DFT results

1. clean Ru(0001) surface, reaction RuO4 → RuO4* (between the inhibitors) at a full inhibitor layer of butanal (bound by butanal → C4H7O* + ½ H2; 3.8 per nm²), 1.57 nm² cell: rev-vdW-DF2//r²SCAN+rVV10 (remark: not checked against measurements; the inhibitors move aside, over an unknown barrier) reaction energy (from the separated reactants to the adsorbed products) -3.04 eV
2. dissociative ionization of gas-phase MoCl$_2$I by electron impact to give MoClI⁺ + Cl + 2e⁻: CCSD(T)//ωB97X-D3(BJ) (remark: not checked against measurements) thermochemical threshold energy at 0 K 12.21 eV
3. beta-trisilicon tetranitride [P6$_3$/m, no. 176], V$_{\mathrm{Si}}$ defect, net spin 0 μB at charge -2 and 1 μB at charge -3: HISS mass-weighted displacement ΔQ between the charge states (-2/-3) 4.16 amu^½ Å, largest displacement of an atom between the charge states (-2/-3) 0.92 Å
4. polar orthorhombic (Pca21) Hf0.5Zr0.5O2 with Ce on 6.25% of the cation sites, (001) film at +1% biaxial strain, one quasi-random Hf15Zr15Ce2O64 cell, uniform polarization reversal through the tetragonal structure: DFT-r2SCAN (remark: the same calculation in r2SCAN+rVV10 missed its lab check; the tetragonal structure is no minimum here, so the path may pass by others; real films switch at far lower fields) intrinsic coercive field from the path's steepest slope (forward) 11.3 MV/cm, intrinsic coercive field from the path's steepest slope (backward) 11.2 MV/cm